DFT results

Ca6Cu3Al20Sn (space group Cmm2) / r²SCAN / DOS near E_F (about ±0.4 eV): 0.242 states/eV per atom
ordered Hf0.5Ti0.5Si2 (space group Amm2), neutral Si vacancy defect (site 2 of 4), 30-atom cell / r²SCAN / DOS near E_F (about ±0.4 eV): 0.265 states/eV per atom
Mo3Re (space group P4/mmm), substitutional Ta on the Mo site (next to 8 Mo), 16.7% Ta / PBEsol / DOS near E_F (about ±0.4 eV): 0.713 states/eV per atom
In2BAs3 (space group P3m1), neutral In self-interstitial, under +3% of biaxial strain in the (0001) plane (on the ordered crystal's own axes), 24-atom cell / PBE+D3(BJ) / DOS near E_F (about ±0.4 eV): 0.179 states/eV per atom